- a-Si0.47Ta0.33Sc0.2O2.06: a learned potential density ρ 4.231 g/cc, number density 67.929 atoms/nm³, average coordination number of the cations 4.778
- amorphous Fe0.6P0.25Ni0.15 alloy: r²SCAN (remark: a learned potential made the glass) density ρ 7.14 g/cc
- amorphous Ta0.51Ti0.49 alloy: r²SCAN (remark: a learned potential made the glass; some cells are partly ordered) density ρ 10.8 g/cc
- a-SnGaInOx (Sn:Ga:In = 34:33:33): r2SCAN+rVV10 (remark: a learned potential made the glass) density ρ 6.33 g/cc
- a-Si0.89Ca0.11O1.89: r2SCAN+rVV10 (remark: a learned potential made the glass) density ρ 2.382 g/cc, Young's modulus E 65.217 GPa, average coordination number of the cations 4.148, bond length (mean) 1.732 angstrom, per-atom formation energy -3.003 eV atom⁻¹
- amorphous silicon magnesium oxynitride (Si0.7Mg0.3O0.523N0.785): r2SCAN+rVV10 (remark: a learned potential made the glass) density ρ 2.90 g/cc
- a-Ta0.82Al0.18O2.32: r2SCAN+rVV10 (remark: a learned potential made the glass) density ρ 7.015 g/cc, Young's modulus E 92.220 GPa, average coordination number of the cations 5.422, bond length (mean) 1.934 angstrom, per-atom formation energy -3.042 eV atom⁻¹
- a-Al0.55Si0.26P0.19O1.82: r2SCAN+rVV10 (remark: a learned potential made the glass) density ρ 2.69 g/cc
- amorphous Fe0.76B0.16Co0.08 alloy: r²SCAN (remark: a learned potential made the glass) density ρ 7.50 g/cc
- amorphous Sn58In31Ge11 oxide: r2SCAN+rVV10 (remark: a learned potential made the glass) density ρ 6.44 g/cc
- amorphous Si22Ge20Te58: r2SCAN+rVV10 (remark: a learned potential made the glass) density ρ 4.730 g/cc, Young's modulus E 22.007 GPa, mean coordination number ⟨r⟩ 2.833, bond length (mean) 2.582 angstrom, per-atom formation energy 0.040 eV atom⁻¹
- amorphous Ta-Ir alloy (50 at.% Ir, balance Ta): r²SCAN (remark: a learned potential made the glass; some cells are partly ordered) density ρ 18.6 g/cc
- a-Zn0.5Ga0.27Si0.17Ge0.06O1.36: r2SCAN+rVV10 (remark: a learned potential made the glass) density ρ 4.71 g/cc
- a-Hf0.78Al0.22O1.89: r2SCAN+rVV10 (remark: a learned potential made the glass) density ρ 8.48 g/cc
- amorphous Hf75Ti25 oxide: r2SCAN+rVV10 (remark: a learned potential made the glass) density ρ 8.21 g/cc
- a-Zn0.41In0.28Sn0.24W0.07O1.52: r2SCAN+rVV10 (remark: a learned potential made the glass) density ρ 6.402 g/cc, Young's modulus E 87.601 GPa, average coordination number of the cations 5.119, bond length (mean) 2.052 angstrom, per-atom formation energy -1.747 eV atom⁻¹
- a-Hf0.62Zr0.21Al0.17O1.92: r2SCAN+rVV10 (remark: a learned potential made the glass) density ρ 7.985 g/cc, Young's modulus E 158.186 GPa, average coordination number of the cations 6.261, bond length (mean) 2.083 angstrom, per-atom formation energy -3.642 eV atom⁻¹
- amorphous Si54P29Ba17 oxide: r2SCAN+rVV10 (remark: a learned potential made the glass) density ρ 2.968 g/cc, Young's modulus E 52.659 GPa, average coordination number of the cations 4.636, bond length (mean) 1.926 angstrom, per-atom formation energy -2.859 eV atom⁻¹
- a-Sn0.31Zn0.3In0.26Ga0.13O1.5: r2SCAN+rVV10 (remark: a learned potential made the glass) density ρ 6.347 g/cc, Young's modulus E 112.400 GPa, average coordination number of the cations 5.279, bond length (mean) 2.066 angstrom, per-atom formation energy -1.752 eV atom⁻¹
- a-Ti0.75La0.25O1.88: r2SCAN+rVV10 (remark: a learned potential made the glass) density ρ 4.65 g/cc
- a-Al0.59B0.36Si0.05O1.53: r2SCAN+rVV10 (remark: a learned potential made the glass) density ρ 2.727 g/cc, Young's modulus E 113.418 GPa, average coordination number of the cations 4.104, bond length (mean) 1.691 angstrom, per-atom formation energy -2.939 eV atom⁻¹
- amorphous Ca68Zr20B7P5: r²SCAN (remark: a learned potential made the glass; the alloy has partly unmixed) density ρ 2.28 g/cc
- a-O-Ta (28.6 at.% Ta, balance O): r2SCAN+rVV10 (remark: a learned potential made the glass) density ρ 7.62 g/cc
- a-Hf0.52Al0.38Lu0.1O1.76: r2SCAN+rVV10 (remark: a learned potential made the glass) density ρ 7.459 g/cc, Young's modulus E 149.711 GPa, average coordination number of the cations 5.695, bond length (mean) 2.034 angstrom, per-atom formation energy -3.551 eV atom⁻¹
- a-Zr0.5Bi0.25W0.25O2.12: r2SCAN+rVV10 (remark: a learned potential made the glass) density ρ 6.40 g/cc
- amorphous Fe0.83P0.12Mo0.05 alloy: r²SCAN (remark: a learned potential made the glass) density ρ 7.50 g/cc
- a-Ta0.39Zr0.32Hf0.29O2.2: r2SCAN+rVV10 (remark: a learned potential made the glass) density ρ 7.499 g/cc, Young's modulus E 116.433 GPa, average coordination number of the cations 6.188, bond length (mean) 2.065 angstrom, per-atom formation energy -3.409 eV atom⁻¹
- a-Zn0.56Ga0.29Zr0.15O1.29: r2SCAN+rVV10 (remark: a learned potential made the glass) density ρ 5.45 g/cc
- a-ZnSnOx (Zn:Sn = 62:38): r2SCAN+rVV10 (remark: a learned potential made the glass) density ρ 6.136 g/cc, Young's modulus E 110.144 GPa, average coordination number of the cations 4.901, bond length (mean) 2.023 angstrom, per-atom formation energy -1.667 eV atom⁻¹
- a-Hf0.7Si0.16Zr0.08Al0.06O1.97: r2SCAN+rVV10 (remark: a learned potential made the glass) density ρ 7.690 g/cc, Young's modulus E 129.458 GPa, average coordination number of the cations 5.790, bond length (mean) 2.037 angstrom, per-atom formation energy -3.557 eV atom⁻¹
- amorphous Si59Mg28Zr8Y5 oxynitride with 15% N: r2SCAN+rVV10 (remark: a learned potential made the glass) density ρ 3.124 g/cc, Young's modulus E 110.552 GPa, average coordination number of the cations 4.496, bond length (mean) 1.867 angstrom, per-atom formation energy -2.777 eV atom⁻¹
- amorphous Zn35In26Si26Hf13 oxide: r2SCAN+rVV10 (remark: a learned potential made the glass) density ρ 5.71 g/cc